Calculated properties

Zr₂TiS₃Cl₃ (space group Pmmn)
functional: r2SCAN+rVV10
width of the clear window above the lowest plasmon: 0.00 eV
width of the hyperbolic range of photon energy: 1.38 eV
chroma C*: 6
lightness L*: 47
redness a*: 1
yellowness b*: -6

Na₆Ni₃Si₃₄ (space group R3̄m), temperature: 300
functional: Boltzmann equation in the hybrid HSE06
mean width of the phonons, as a share of their frequency, at 300 K by the Boltzmann equation in HSE06: 0.99 %
share of the lattice thermal conductivity that is tunnelling between modes at 300 K by the Boltzmann equation in HSE06: 4.80 %

Mg₂W₃O₈ (space group P2₁3)
functional: DFT (r2SCAN)
net moment: 0.00 μB/atom

ZnV₄O₁₁ (space group C2/m)
functional: DFT (r2SCAN)
energy of formation: -2.38 eV/atom

Ba3(AsO4)2 (space group R-3m)
functional: hybrid DFT (HSE06)
energy of formation: -2.38 eV/atom
experimental value: formation enthalpy -2.728 eV/atom (298.15 K)

Na₅C₄S₂ (space group Cmcm)
functional: PBEsol with the coupling to phonons
Sommerfeld coefficient γ: 5.11 mJ/(mol K²)

CdV4O11 (space group Cmcm)
functional: DFT (r2SCAN)
net moment: 0.00 μB/atom

Nb₂In₁₁S₄ (space group P3̄m1)
functional: DFT (r2SCAN)
volume: 24.1 Å³/atom

Cs2Ni2Mo3O12 (space group P213), temperature: 300, mass of: Cs, mass: 23.0
functional: Boltzmann equation in r2SCAN+U, with Cs's mass set to 23
mean width of the phonons, as a share of their frequency, at 300 K by the Boltzmann equation in r2SCAN+U, with one element's mass changed: 4.79 %
share of the lattice thermal conductivity that is tunnelling between modes at 300 K by the Boltzmann equation in r2SCAN+U, with one element's mass changed: 55.60 %
share of the heat-carrying phonons' scattering that is by four-phonon collisions at 300 K by the Boltzmann equation in r2SCAN+U, with one element's mass changed: 23.3 %
free path beyond which half of the heat is carried at 300 K by the Boltzmann equation in r2SCAN+U, with one element's mass changed: 22.9 nm

Lu2CoMnO6 (space group P21/c)
functional: r2SCAN+U
electrons' distance to the next band at their edge: 0.00 eV
holes' least distance to the next band, among the states near their edge: 0.00 eV
hole mass in the lightest direction: 4.18 mₑ
hole mass in the heaviest direction: 5.51 mₑ
distance from the holes' edge to the other spin's: 0.00 eV
holes' distance to the next band at their edge: 0.06 eV

Li₃BaYMg₂Sb₄ (space group P3m1), (0001) slab
functional: DFT (r2SCAN)
surface energy: 0.39 J/m2

Sc₆MgB₈N₃ (space group P3̄m1)
functional: DFT (r2SCAN)
density: 3.74 g/cm³
energy above competing phases: 23 meV/atom
cohesive energy: 6.17 eV/atom
states at Fermi level: 0.16 per eV per atom